Computed values

Compound; Space group; System; Method; Result
carbon diselenide; R-3m; -; GLLB-SC; reciprocal of the direction-averaged inverse hole effective mass 1.110 m₀
Ca2Au2Cu3; C2/m; -1.2% uniaxial strain along [001]; BEEF-vdW; D(E) averaged from about 0.2 eV below to about 0.2 eV above E_F 0.320 states/eV per atom
CrMn2I6; C2/m; -; B1WC; net magnetization 1.56 μB per atom
Li7NbO6; R3; +2% biaxial strain in (11-20), no Poisson relaxation; GGA-PBEsol; "reciprocal of the direction-averaged inverse hole effective mass 1.248 m₀; strain energy per atom 4.341 meV per atom; average in-plane normal stress (+ tensile, − compressive) 4.294 GPa"